{"compound": "dried amorphous SiO2, with strained, exposed Si and 1.4 free OH per nm²", "system": "tricarbonyl(trimethylenemethane)ruthenium adsorbed, 1.45 nm² cell", "method": "optB88-vdW//r2SCAN+rVV10", "remark": "not checked against measurements; one patch of a glass that a learned potential made; the slab has a lower form", "E_ads of the molecule (negative = bound) [eV]": -0.89}